DFT results

r2SCAN+rVV10 predicts that the reaction Hf(NO3)4 → HfN4O12* (with its ring open) at a full inhibitor layer of acetylacetone (enol) (bound by Hacac → C5H7O2* + ½ H2; 2.7 per nm²) on Cu(111) (clean surface) (in-plane cell area 1.48 nm²) (remark: the inhibitors move aside, over an unknown barrier) has a TS bond length of the reacting N–O pair of 1.69 Å, a TS bond length of the reacting N–Cu pair of 1.98 Å and a TS bond length of the reacting O–Cu pair of 2.14 Å.